First-principles data

According to r2SCAN+SOC, monoclinic Al$_3$Cu$_2$Ti in Pm, #6 has a volume of 14.2 Å³/atom.